DFT results

With HSE06 with spin–orbit coupling, we obtain for electrons in YZnGe [P63/mmc] a Seebeck coefficient (1e+21 cm⁻³ doping, 600 K) of -12 μV K⁻¹.